DFT results

[r²SCAN ΔSCF on r²SCAN+rVV10 geometries] α-quartz SiO2(0001) with 9.7 geminal silanols per nm², C atom (in C3H9Si; bonded to 3 H and Si; one of 3 alike) of the adsorbed product of the step O-H* + SiMe3(NMe2) → O-SiMe3* + HNMe2, coverage 0.70 per nm² (remark: not checked against measurements; the product may have lower forms): EB(C 1s) − EB(C 1s of C bonded to 3 H and one Si in SiMe3(NMe2) gas) = -0.04 eV
[r²SCAN ΔSCF on r²SCAN+rVV10 geometries] fluorinated monoclinic HfO2(-111), with 18.3 F per nm², C atom (bonded to O and Co; C-O 1.17 Å, C-Co 1.72 Å) of intact adsorbed dicobalt hexacarbonyl tert-butylacetylene, coverage 0.76 per nm² (remark: not checked against measurements; the surface is metastable, as it has a lower form; a bond of the surface opens; less sure, as electrons probably drifted into a level that the hole pulls down): core-level C 1s binding-energy shift (relative to C bonded to O and Co in gaseous CCTBA) = 0.12 eV, final-state (screening) part of the C 1s shift (relative to C bonded to O and Co in gaseous CCTBA) = -1.27 eV
[HSE06 ΔSCF on r²SCAN+rVV10 geometries] hydroxylated α-Al₂O₃(0001) (15.3 bridging OH/nm²), C atom (in a molecule with no bond to the surface; bonded to 3 H and Si; one of 3 alike) of intact adsorbed trimethyl(pyrrolidino)silane, adsorption density 0.73 nm⁻² (remark: not checked against measurements): core-level C 1s binding-energy shift (relative to C bonded to 3 H and Si in gaseous SiMe3(NC4H8)) = -0.79 eV
[PBEsol ΔSCF on r²SCAN+rVV10 geometries] β-Si3N4(0001) with 6.0 NH2 and 6.0 NH per nm², C atom (in C4H13N2Si; bonded to 2 H, N and C; one of 2 alike) of the adsorbed product of the step N-SiH2(NEt2)* + NH2 → N-SiH(NH2)(NEt2)* + H (earlier: SiH2(NEt2)2 binds at N-H and loses NEt2 as HNEt2), coverage 0.67 per nm² (remark: not checked against measurements; the product may have lower forms): C 1s binding energy shift relative to the C bonded to 2 H, N and C in SiH2(NEt2)2 vapor = -1.25 eV
[r²SCAN ΔSCF on r²SCAN+rVV10 geometries] hydroxylated wurtzite ZnO(0001), with 5.6 bridging OH per nm², C atom (in C6H15InN; bonded to 2 H and 2 C) of the adsorbed product of the step O-H* + InMe2(dmp) → O-InMe(dmp)* + CH4 (dmp = 3-dimethylaminopropyl), coverage 0.92 per nm² (remark: not checked against measurements; the slab has an unscreened polarization field; the product may have lower forms): core-level C 1s binding-energy shift (relative to C bonded to 2 H and 2 C in gaseous InMe2(dmp)) = -2.02 eV, initial-state part of the C 1s shift (relative to C bonded to 2 H and 2 C in gaseous InMe2(dmp)) = -0.75 eV, final-state (screening) part of the C 1s shift (relative to C bonded to 2 H and 2 C in gaseous InMe2(dmp)) = -1.27 eV
[HSE06 ΔSCF] nitrided SiO₂ on the (112̄0) face of 4H-SiC, C atom (bonded to 1 C at 1.65 Å and 3 Si at 1.91 to 1.95 Å; bonded to the added C; 5.5 Å into the 4H-SiC from the interface) at C on Si's site (charge 0; 6.8 Å into the 4H-SiC from the interface) in a stack (remark: atoms' shifts narrowly missed their lab check; one small model of the interface): ΔBE (C 1s, same atom, with defect minus without) = 0.69 eV
[r²SCAN ΔSCF on r²SCAN+rVV10 geometries] amorphous Ta2O5 with 4.7 OH per nm², C atom (in C3H8AlO2; bonded to 3 H and C; one of 2 alike) of the adsorbed product of the step O-AlMe(OiPr)* + H2O → O-Al(OH)(OiPr)* + CH4 (earlier: AlMe2(OiPr) monomer binds at O-H and loses Me as CH4), coverage 0.79 per nm² (remark: not checked against measurements; one small patch, and a learned potential made the glass; the surface is metastable, as it has a lower form; the product may have lower forms): C 1s BE shift from gas-phase Al(CH3)2(OiPr) (reference atom: C bonded to 3 H and C) = -1.12 eV, initial-state part of the C 1s shift (relative to C bonded to 3 H and C in gaseous AlMe2(OiPr)) = -0.45 eV, final-state effect on the C 1s binding-energy shift with respect to C bonded to 3 H and C in gaseous dimethylaluminum isopropoxide = -0.67 eV
[r²SCAN ΔSCF on r²SCAN+rVV10 geometries] hydroxylated monoclinic ZrO₂(1̄11) surface (4.5 bridging OH/nm²), C atom (bonded to 3 H and N; one of 6 alike) of intact adsorbed SiH(NMe2)3, adsorption density 0.75 nm⁻² (remark: not checked against measurements; a bond of the surface opens): C 1s core-level shift relative to C bonded to 3 H and N in gas-phase SiH(NMe2)3 = -0.59 eV, C 1s core-level shift in the initial-state approximation, referenced to C bonded to 3 H and N in gaseous HSi(NMe2)3 = 0.59 eV, ΔEFS, final-state part of the C 1s CLS referenced to C bound to 3 H and N in gaseous HSi(NMe2)3 = -1.18 eV